Computed values

At the PBEsol level, brittle cleavage along a (0001) sheet of Te solutes occupying Co lattice sites in hexagonal cobalt (P6$_{3}$/mmc, #194) (tellurium sheet concentration 4.78/nm², equivalent to 1 in every 4 primitive planar cells, neutral supercell, split at an interlayer distance of 1.98 Å) (remark: not checked against measurements) shows a change in the rigid work of separation per Te atom (from the pure crystal's) of -1.83 eV, a peak traction (in rigid separation) of 27.4 GPa and a relative change in the peak traction (from the pure crystal's) of -24.6 %. According to RPBE on rescaled r²SCAN geometries, brittle cleavage along a (111) sheet of Te solutes occupying Cu lattice sites in cubic copper (Fm$\bar{3}$m, #225) (tellurium sheet concentration 4.52/nm², equivalent to 1 in every 4 primitive planar cells, neutral supercell, split at an interlayer distance of 2.06 Å) (remark: not checked against measurements) has a change in the rigid work of separation per Te atom (from the pure crystal's) of -1.53 eV, a peak traction (in rigid separation, estimated at r2SCAN's peak opening) of 10.4 GPa and a relative change in the peak traction (from the pure crystal's, estimated at r2SCAN's peak opening) of -40.1 %.